Calculated properties

Within HSE06 on r²SCAN geometries, a Ga atom (bonded to 4 O; 3.80 Å from the defect) at an O vacancy holding one H (charge -1; as H on metal; the missing O was bonded to 1 Ga and 2 Zn; nearest metals Zn at 1.3 Å, Zn at 1.6 Å, Ga at 1.7 Å, In at 3.1 Å and Zn at 3.5 Å) in a-InGaZnO4 (low density, 5.24 g/cc) (remark: such values missed their lab check; a learned potential made the glass; metals trap two of the electrons, and in HSE06 such forms are almost never as stable as charge +1) is found to have a quadrupole coupling C_Q of ⁷¹Ga of -20.7 MHz.